Computed values

r2SCAN+rVV10 predicts that the band of the antisymmetric C-H stretch of CH3 bonded to N (the lower in wavenumber of 2 such; 9 modes per cell) at the reacting site after the step O-H* + Hf(NMe2)4 → O-Hf(NMe2)3* + HNMe2 on Ge(100)-(2×1), with one OH and one H on each dimer, and every OH on the same side of the row (1.3 nm² cell) (remark: the product may have lower forms) has a position of the band's lowest-lying mode in the harmonic approximation of 2970 1/cm and a highest harmonic frequency in the band of 3019 1/cm.

optB88-vdW//rev-vdW-DF2 gives the dissociation of an adsorbed C6 chain into 2 adsorbed CCC fragments on the Al-terminated Al3Ta(110) surface (chain-C6: a chain of bare carbon atoms) (remark: the same calculation in rev-vdW-DF2 missed its lab check) a barrier height from the adsorbed reactant to the transition state of 1.03 eV.

HSE06 (partly with r2SCAN force constants) + T-matrix and Boltzmann transport gives a F-for-O substitution in corundum (Al2O3) (q = -1, F relaxed off-site to a vacancy–interstitial-like geometry, no electron–phonon scattering, defect density 1e20 cm⁻³) (remark: the same calculation in r2SCAN missed its lab check on dopants that give free carriers) an average inverse relaxation time for phonon-defect scattering at 2 THz (mass term only) of 0.00087 ns⁻¹, an average inverse relaxation time for phonon-defect scattering at 3 THz (mass term only) of 0.0045 ns⁻¹, an average inverse relaxation time for phonon-defect scattering at 4 THz (mass term only) of 0.014 ns⁻¹, an average inverse relaxation time for phonon-defect scattering at 6 THz (mass term only) of 0.082 ns⁻¹, an average inverse relaxation time for phonon-defect scattering at 8 THz (mass term only) of 0.21 ns⁻¹ and an average inverse relaxation time for phonon-defect scattering at 12 THz (mass term only) of 5.6 ns⁻¹.

harmonic transition-state theory on r2SCAN+rVV10//rev-vdW-DF2 predicts that the reaction (CH3)2NNH2* → N(CH3)2* + NH2* on Rh(111) precovered with 6.0 N per nm² (1.01 nm² cell) (remark: the same calculation in rev-vdW-DF2 missed its lab check on clean surfaces' barriers; the layer has a lower arrangement that the search missed; the layer rearranges into a higher form than its reference, and a lower one may exist; any barrier to entering the layer is left out; the slab's lower magnetic state isn't used) has a log10 of the probability of reaction per impinging gas molecule at 300 °C, provided the layer does not block it of 0.0.

scalar-relativistic ωB97M-V gives an isolated system of one neutral vanadium atom and one neutral thallium atom (lowest-energy state found, classical scattering from the repulsive branch, as a function of c.m. collision energy) (remark: not checked against measurements) a transport cross section at 100 eV of 4.82 Å², a transport cross section at 300 eV of 2.95 Å², a transport cross section at 1000 eV of 1.62 Å² and a transport cross section at 3000 eV of 0.874 Å².

DD-r2SCAN predicts that Se on O's site in InGaZnO4 (P2/m) (with its cations ordered, on the O site with 2 Ga + 2 Zn neighbours at a mean 2.03 Å, net spin 1 μB at charge +3 and 0 μB at charge +2, in a metastable form at charge +3) (remark: one charge is never the lowest (negative U); such values missed their lab check) has a FWHM at 0 K of the luminescence from electron capture by a centre of charge +3 of 0.48 eV.

BEEF-vdW on rev-vdW-DF2 geometries predicts that an ordered monolayer of the phosphonic acid C11H25O4P (R-PO(OH)2 → RPO3H* + H*, R = 11-hydroxyundecyl, H* on a surface anion) on adsorbate-free anatase TiO2(101) (2-molecule cell, 3.45 molecules/nm²) (remark: not checked against measurements) has a monolayer formation energy per molecule from the uncoated substrate and the vapor (negative values favorable) of -2.42 eV.

r2SCAN with HSE06 band edges gives a Pd-for-Hf substitution in ferroelectric orthorhombic HfO2 (remark: less sure for a partly filled d or f shell; the host's gap may be too narrow) a triple acceptor level (2-/3-) above E_v of 3.91 eV, a triple acceptor level (2-/3-) below E_c of 2.17 eV, a transition level (3-/4-) above E_v of 4.26 eV and a transition level (3-/4-) below E_c of 1.82 eV.